Simulation summary

Q: What does ωB97M-V//ωB97X-D3(BJ) give for the gas-phase dissociative ionization e⁻ + Ni(OH)(acac) → Ni(OH)⁺ + acac + 2 e⁻ (acac: acetylacetonato) (remark: not checked against measurements)?
A: The thermodynamic threshold (T = 0 K) is 12.49 eV.

Q: What does r2SCAN+rVV10//rev-vdW-DF2 give for AlCl2F on the mixed aluminum/rhodium-terminated RhAl (110) surface (remark: the same calculation in rev-vdW-DF2 missed its lab check on binding energies; some starts fell apart, so it may be short-lived)?
A: The ΔG_ads (harmonic approximation, 200 °C, 10 Pa) is -0.98 eV, the ΔG_ads (harmonic approximation, 300 °C, 10 Pa) is -0.72 eV and the ΔG_ads (harmonic approximation, 400 °C, 10 Pa) is -0.46 eV.

Task: estimate the transition-state theory on HSE06-D3(BJ)//r2SCAN+rVV10 result for the reaction [C4H8O]* + Mo(PhEt)2 → [C4H8O]Mo(PhEt)* + PhEt (Mo(PhEt)2 = bis(ethylbenzene)molybdenum) at a full inhibitor layer of butanal (bound by butanal → C4H8O*; 0.9 per nm²) on amorphous Si3N4 with 4.3 NH2 and 4.3 NH per nm² (1.16 nm² cell, gas at 10 Pa) (remark: not checked against measurements; crowded by its periodic images; from a constrained structure, not a true saddle; its edge-sharing tetrahedra may be unusually reactive; one patch of a glass that a learned potential made; the slab has a lower form; with estimated vibrations).
Answer: log10 k_fwd (k_fwd in s⁻¹, adsorbed reactant) at 250 °C -11.7

Q: What does r2SCAN-D4//ωB97X-D3(BJ) give for the gas-phase ion-pair formation e⁻ + HfF3(NMe2) → HfF3⁺ + NMe2⁻ + e⁻ (remark: not checked against measurements)?
A: The thermodynamic threshold (T = 0 K) is 11.55 eV.

Q: What does r2SCAN give for carborundum (SiC) (space group F-43m) (under uniaxial tension along [110], all other stress components relaxed)?
A: The transverse strain perpendicular to the loading direction and to [001] at 1% tensile strain is 0.1 %, the transverse strain perpendicular to the loading direction and to [001] at 2.5% tensile strain is 0.2 %, the transverse strain perpendicular to the loading direction and to [001] at 5% tensile strain is 0.3 %, the transverse strain perpendicular to the loading direction and to [001] at 7.5% tensile strain is 0.4 %, the transverse strain perpendicular to the loading direction and to [001] at 10% tensile strain is 0.6 % and the transverse strain perpendicular to the loading direction and to [001] at 12.5% tensile strain is 0.7 %.

Q: What does HSE06 give for interstitial Ar in MgO (space group Fm-3m) (with the pure elements as reservoirs) (remark: a lower state may be missing; the guest may have taken a host atom's site; not checked against measurements)?
A: The energy of formation for net charge +2 with the electron chemical potential at the VBM is 6.18 eV.

Q: What does HSE06 (relaxed in HSE06) give for N on O's site in amorphous Ga-Zn oxide (Ga:Zn = 2:1) (at an O site originally bonded to Ga at 1.84 Å, Ga at 1.86 Å, Ga at 1.87 Å) (remark: a learned potential made the glass; not checked against measurements, and a related check on crystals missed; one site in one model)?
A: The effective electron–electron correlation energy U is -0.19 eV.

Task: estimate the LDA result for BaSnO3 perovskite ((001) film at +2% biaxial strain, space group Fmmm, pseudocubic axes a ≤ b) (remark: not checked against measurements; its symmetry isn't settled).
Answer: lattice parameter along the a axis 4.167 Å, unit-cell dimension b 4.167 Å, c lattice parameter 4.033 Å, volume per f.u. 70.02 Å³ and mean angle subtended at a shared anion by adjacent octahedral cations 173.7 °

Q: What does r2SCAN+rVV10 give for polar o-HfO2 with 3.12% of the cations replaced by Ba and 1.56% of the O sites left vacant as compensation ((001)-oriented film at 0% epitaxial strain, biaxial, one Hf31BaO63 special quasirandom structure, uniform switching through the Pbcm phase, oxygen ions passing through the cation planes) (remark: not checked against measurements)?
A: The ΔE_sw (switching barrier) is 160.2 meV per formula unit, the end-point energy difference of the switching path (final minus initial) at fixed dopant arrangement is -0.1 meV per formula unit and the ½ΔP on switching, c-axis component is 64.9 μC/cm².

Task: estimate the HSE06 on r2SCAN+rVV10 geometries result for an isolated slab with 6 metal-atom layers built from bulk P42/nmc ZrO2 in the (110) orientation (indices for (a, b, c) = (3.6, 3.6, 5.2) Å, 1 HF(ads) per 26 Å² on each side) (remark: not checked against measurements; it may have no barrier to the lower form; only metastable).
Answer: E_surf (mean of both faces, relative to the crystal and free HF at 0 K) 0.49 J/m2, total energy referenced to the bulk monoclinic (P21/c) crystal and isolated HF molecules at T = 0 K 230.5 meV per cation and E_ads per HF on the clean slab (negative if exothermic) -2.136 eV

Q: What does ωB97X-D3(BJ) give for gaseous SbF5⁺ (doublet, cation of: antimony pentafluoride)?
A: The Hirshfeld charge of the antimony atom is 1.19 e, the least positive fluorine partial atomic charge (Hirshfeld) is -0.09 e, the most positive Hirshfeld charge on a single F atom is 0.16 e, the Hirshfeld ρ_s(Sb) is 0.01, the lowest Hirshfeld spin population (N_α − N_β) on one F atom is 0.00 and the maximum Hirshfeld spin population on a single F atom is 0.99.

Q: What does r2SCAN give for fcc Cu bicrystal with an asymmetric 52.2° Σ75 boundary (3 -4 0)∥(2 -11 10) and interstitial O at the boundary (rank 13 among 96 sites, lowest MLIP energy first, solute density 1.04 nm⁻²) (remark: may depend on the cell's size)?
A: The minimum O-Cu distance is 1.96 Å, the Bader charge of the O solute is -1.12 e and the Voronoi volume of the O solute is 9.3 Å³.